Within r2SCAN+rVV10, the reaction O-Zr(NMe2)3* + NH2 → O-Zr(NMe2)2(NMeCH2)* + NH3 (hydrogen abstraction by a radical; following O-H* + Zr(NMe2)4 → O-Zr(NMe2)3* + HNMe2; the grafted Zr is bonded to one O and one OH of the surface) on OH-terminated α-cristobalite SiO2(101), 4.9 single SiOH/nm² (1.63 nm² supercell) (remark: the starting surface has a lower form) is found to have a zero-point energy correction to the activation energy from the adsorbed state of -0.02 eV, a zero-point vibrational contribution to the energy of the activated complex, relative to the separated reactants of 0.03 eV, a ZPE correction to the adsorption energy of the unreacted adsorbed state of 0.05 eV and a zero-point correction to ΔE_rxn, from the separated reactants to the separated products of 0.06 eV.